Calculated properties

Formula & Symmetry & Method & Remark & Highest optical phonon frequency at Γ [cm-1] \\
\hline
PdSiGe & I-4m2 & PET-OMat-S (machine-learned potential) & without LO-TO splitting & 200 \\